Compound  System  Method  Remark  Result
vacuum-separated ZrO₂ (111) slab containing 5 cation planes and constructed from the non-centrosymmetric orthorhombic structure (space group Pca2_1)  polarization along c, HCl adsorbed on both sides, 1 per side per 46 Å² surface cell  one-shot HSE06 on r2SCAN+rVV10 orbitals and geometries  not checked against measurements; it may have no barrier to the lower form; sensitive to the arrangement of H; only metastable; the k-mesh can miss a band edge  ionization energy I at the face with positive polarization charge 5.99 eV; ionization energy of the negative polar surface 8.50 eV; P+ surface electron affinity 2.13 eV; E_vac − E_CBM at the negative polar face 4.64 eV; calculated bandgap energy (counting any surface states) 3.86 eV
slab model of the tetragonal HfO₂ (001) surface (P42/nmc, free-standing, 8 cation layers)  indexing cell: 3.6 × 3.6 × 5.2 Å, adsorbates: none  HSE06 on r2SCAN+rVV10 geometries  not checked against measurements; the k-mesh can miss a band edge  average ionization potential of the two surfaces 8.41 eV; mean electron affinity of the two faces 3.05 eV; calculated bandgap energy (counting any surface states) 5.36 eV
vacuum-separated Hf₀.₅Zr₀.₅O₂ (011) slab containing 8 cation planes and constructed from the non-centrosymmetric orthorhombic structure (space group Pca2_1)  polar axis along c, alternating Hf and Zr planes, 5 H₂O adsorbed per 37 Å² surface cell on each side  r2SCAN+rVV10  the same calculation in HSE06 missed its lab check; some molecules are loosely bound and turn easily; sensitive to the arrangement of H; the k-mesh can miss a band edge  bulk-referenced ionization potential of the positively polarized surface 5.12 eV; IP (bulk VBM, P⁻ surface) 7.88 eV